With rev-vdW-DF2, we obtain for a 4-layer GaSe stack in AbbA BccB CaaC AccA stacking order (stacking written from the bottom layer up, anion sites capitalized) (remark: not checked against measurements) a ΔV (electrostatic potential averaged over atomic sites, layer 2 − layer 1, counted from the bottom) of -12.1 mV, a ΔV (electrostatic potential averaged over atomic sites, layer 3 − layer 2, counted from the bottom) of -24.5 mV and a ΔV (electrostatic potential averaged over atomic sites, layer 4 − layer 3, counted from the bottom) of -11.2 mV.